DFT results

When orthorhombic GeSi5 (Imm2, No. 44) is calculated with GW (G₀W₀@PBE), the computed band gap is 1.04 eV.

We ran PBE+D3(BJ) on trigonal ZrHf2S6 (P-3m1, No. 164) and found that its lattice constant a is 3.614 Å and its lattice constant c is 17.21 Å.

In experiments on undoped SiC (3C, F-43m), the band gap is 2.2 eV (298 K). We ran DFT-LDA on Sb substituting for Si in 3C-SiC (F-43m) (1 in 16) and found that its computed widest gap near the Fermi level is 1.383 eV and its computed gap between filled and empty levels is 0.000 eV.

We ran r²SCAN on hP12-tungsten diboride and found that its density of states within about 0.4 eV of the Fermi level is 0.263 states/eV per atom.

We ran PET-OMAD-S+D3(BJ) (machine-learned potential) on Ga4AlSb5 (R3m) and found that its volume is 27.6 Å³/atom.

When the (11-20) face of trigonal Al2GaSb3 (P3m1, No. 156) (4.3-Å-thick slab) is calculated with r2SCAN+rVV10, the ionization energy is 5.24 eV.

We ran GGA-PBE on the (100) face of orthorhombic TiVO4 (Cmmm, No. 65) (13.0-Å-thick slab) and found that its mean distance to the nearest neighbour is 1.845 Å, its distance between the film's outermost nuclei is 12.80 Å and its shortest distance between two atoms is 1.748 Å.

When a neutral P monovacancy in cubic aluminum monophosphide (in the phosphorus-rich limit, using a cell of 32 atoms) is calculated with GGA-PBE, the formation energy is 4.42 eV.